Simulation summary

## gray As
rVV10 results
N(E) within ~0.2 eV of E_F: 0.108 states/eV per atom